## IrNiSi$_{2}$ (100) surface in Pmn2$_{1}$, film thickness 3.4 Å
PET-OMat-S (machine-learned potential) results
specific surface energy: 1.7 J/m²

## PtYSb (110) surface in F$\bar{4}$3m, film thickness 6.9 Å
DFT-r2SCAN results
specific surface energy: 1.2 J/m²

## L10 FeNi (110) surface, film thickness 7.0 Å
DFT-r2SCAN results
remark: doubtful: it includes the strain energy of another functional's geometry
specific surface energy: 2.5 J/m²

## GaCo$_{4}$Be$_{2}$Ge (11$\bar{2}$0) surface in R$\bar{3}$m, film thickness 3.8 Å
PET-OMat-S (machine-learned potential) results
specific surface energy: 1.9 J/m²